With r2SCAN+rVV10, we obtain for Ge4Re3Te3 (Im-3m) a magnetic moment per atom of 0.00 Bohr magnetons per atom.
With r2SCAN+rVV10, we obtain for RhPdIn2 (Fm-3m) a bulk modulus of 160 GPa.
Calculations on the (100) surface of Cd2Cr3IrS8 (P4332) with RPBE yield a ΔE_ads(CO) at the RPBE level of -1.75 eV.
Calculations on a (110)-oriented surface of CsInS2 (C2/c) with r²SCAN yield a specific surface energy of 0.35 J/m².
With a search for hops corrected in HSE06 (with a learned potential, which alone relaxed some or all structures), we obtain for Ca5Sc2O8 (C2/m) (ion: Cu, by: interstitial, directions: 1) a HSE06 diffusion barrier for interstitial copper along the most favourable path of 3.34 eV.
With r2SCANh, we obtain for RaAgBiTe3 (Cmcm) a calculated E_g^dir of 1.83 eV, a D_calc of 7.45 g/cm³ and a ΔE vs. competing phases of -3 meV/atom.
Calculations on Mo5N6 (P6322) (no spin) with r2SCAN+rVV10 yield a D_calc of 8.22 g/cm³, a cohesive energy of 6.00 eV/atom and a density of states at the Fermi energy of 0.05 per eV per atom.
Calculations on a (10-14)-oriented surface of BaBe3O4 (P-62c) with r²SCAN yield a specific surface energy of 1.21 J/m².